Computed values

compound, system, method, remark, result
cleavage of the Ge-H bond of Ge(GeH3)3-H (a cluster model of germanium) by OH⁻ with N(CH3)4⁺ in aqueous solution, "1 M pre-complexed etchant, +3 explicit H2O, direct reaction, no adduct formed", ωB97M-V/SMD//B3LYP-D4, this method missed its lab check; ωB97M-V's barriers for Ge and SiGe are far above those from measured etch rates, "Gibbs energy barrier at 25 °C (largest rise from the reactants or any minimum reached first) 113.8 kJ/mol; log10 of the Eyring rate per bond in s⁻¹ (25 °C, 1 mol/L of preassociated etchant) -7.1"
aqueous oxidation of the Ge-Ge bond of GeH3-GeH3 (a cluster model of germanium) by H2O2 with HCl, "1 mol dm⁻³ preassociated etchant, 3 further water molecules treated explicitly, oxidation in one elementary step", LC-ωPBE-D3(BJ)/SMD//B3LYP-D4, this method missed its lab check; ωB97M-V's barriers for Ge and SiGe are far above those from measured etch rates, "Gibbs energy barrier at 25 °C (largest rise from the reactants or any minimum reached first) 180.0 kJ/mol; log10 of the Eyring rate per bond in s⁻¹ (25 °C, 1 mol/L of preassociated etchant) -18.7"
Si-C bond oxidation of SiF3-CH2SiH3 (cluster model for SiC or SiCO) by aqueous HO2⁻, "stepwise oxidation mechanism, 3 additional explicit waters, etchant concentration 1 mol/L", LC-ωPBE-D3(BJ)/SMD//B3LYP-D4, this method missed its lab check, "Gibbs energy barrier at 25 °C (largest rise from the reactants or any minimum reached first, even off the path) 153.2 kJ/mol; log10 of the Eyring rate per bond in s⁻¹ (25 °C, 1 mol/L of etchant) -14.0"
"SiF3–NHBH2 + H2O (aqueous Si–N cleavage, SiBN cluster model)", "pure water, 3 explicit water molecules added, associative alternative to the lowest pathway identified", PBE0-D3(BJ)/SMD//B3LYP-D4, "this method missed its lab check; rough, as a constrained structure stands in for a saddle; a structure keeps a stray imaginary mode; ωB97M-V's Si-N barriers are far below those from measured etch rates", Gibbs energy barrier at 25 °C (largest rise from the reactants or any minimum reached first) 47.6 kJ/mol
the aqueous cleavage of the Si-O bond of Si(OH)2-O in the ring Si(OH)2O(SiH2O)2 (a cluster model of strained SiO2) by H2PO4⁻, "3 further explicit waters, etchant at 1 mol/L, associative path", PBE0-D3(BJ)/SMD//B3LYP-D4, this method missed its lab check, "Gibbs energy barrier at 25 °C (largest rise from the reactants or any minimum reached first) 55.3 kJ/mol; log10 of the Eyring rate per bond in s⁻¹ (25 °C, 1 mol/L of etchant) 3.1"
Si-O bond-breaking step in wet etching of low-k OSG (modeled by the Si(CH3)(OH)2-OSiH3 cluster) by aqueous F⁻, "1 further explicit water, etchant at 1 mol/L, associative path", PBE0-D3(BJ)/SMD//B3LYP-D4, this method missed its lab check; with so few waters the barrier may be far off, "Gibbs energy barrier at 25 °C (largest rise from the reactants or any minimum reached first) 46.3 kJ/mol; log10 of the Eyring rate per bond in s⁻¹ (25 °C, 1 mol/L of etchant) 4.7"
the aqueous cleavage of the Ge-Ge bond of GeH(GeH3)(OH)-GeH3 (a cluster model of germanium) by F⁻ with NH4⁺, "3 further explicit waters, etchant at 1 mol/L, its parts already together, direct path with no adduct", ωB97M-V/C-PCM//B3LYP-D4, this method missed its lab check; ωB97M-V's barriers for Ge and SiGe are far above those from measured etch rates, "Gibbs energy barrier at 25 °C (largest rise from the reactants or any minimum reached first) 127.3 kJ/mol; log10 of the Eyring rate per bond in s⁻¹ (25 °C, 1 mol/L of preassociated etchant) -9.5"
oxidation of the In–P bond in the InP cluster model In(OH)2(H2O)-PH2 by Br2 in aqueous solution, "stepwise oxidation mechanism, 3 additional explicit waters, etchant concentration 1 mol/L", LC-ωPBE-D3(BJ)/SMD//B3LYP-D4, "this method missed its lab check; rough, as its top isn't a saddle; the metal has fewer neighbors than in many solids, so may react far more easily than its film; the metal may hold too few waters; ωB97M-V's barriers on metals are below measured ones", "Gibbs energy barrier at 25 °C (largest rise from the reactants or any minimum reached first) 10.6 kJ/mol; log10 of the Eyring rate per bond in s⁻¹ (25 °C, 1 mol/L of etchant) 10.9"
Si-H bond cleavage of cluster Si(CH3)3-H (H-rich SiC or SiCO model) by OH⁻(aq), "1 M etchant, 3 more waters treated explicitly, associative channel", LC-ωPBE-D3(BJ)/SMD//B3LYP-D4, this method missed its lab check, "Gibbs energy barrier at 25 °C (largest rise from the reactants or any minimum reached first) 87.0 kJ/mol; log10 of the Eyring rate per bond in s⁻¹ (25 °C, 1 mol/L of etchant) -2.4"
aqueous etching reaction in which HF acts with H3PO4 to split the Si–N bond of Si(NHSiH3)2(NH2)-NH2 (a model cluster for Si3N4), "associative mechanism, 3 additional explicit waters, preformed etchant complex at 1 mol/L", PBE0-D3(BJ)/SMD//B3LYP-D4, this method missed its lab check; ωB97M-V's Si-N barriers are far below those from measured etch rates, "Gibbs energy barrier at 25 °C (largest rise from the reactants or any minimum reached first) 43.2 kJ/mol; log10 of the Eyring rate per bond in s⁻¹ (25 °C, 1 mol/L of preassociated etchant) 5.2"
rupture of the Si–N linkage upon OH⁻ attack on SiF3–NHSiH3 (a molecular model of silicon nitride) in aqueous media, "no extra explicit waters, [etchant] = 1 mol/L, by an associative mechanism", ωB97M-V/C-PCM//B3LYP-D4, this method missed its lab check; with so few waters the barrier may be far off; ωB97M-V's Si-N barriers are far below those from measured etch rates, "Gibbs energy barrier at 25 °C (largest rise from the reactants or any minimum reached first) 121.8 kJ/mol; log10 of the Eyring rate per bond in s⁻¹ (25 °C, 1 mol/L of etchant) -8.6"
"aqueous cleavage of the Si-C bond of SiF3-CH2OH (a cluster model of a low-k film, as made or after a plasma) by HF", "1 M etchant, 3 more waters treated explicitly, associative channel", r2SCAN-D4/SMD//B3LYP-D4, this method missed its lab check, "Gibbs energy barrier at 25 °C (largest rise from the reactants or any minimum reached first) 112.9 kJ/mol; log10 of the Eyring rate per bond in s⁻¹ (25 °C, 1 mol/L of etchant) -7.0"